We ran PET-OMat-S (machine-learned potential) on Co₈NiPt₂ in Cm, monoclinic and found that its volume is 11.8 Å^3/atom.
When Ni₅O₈(100) in C2/m, monoclinic (4.5 Å thick layer) is calculated with r2SCAN+rVV10 (remark: not the ground state), the CBM depth below vacuum is 4.96 eV.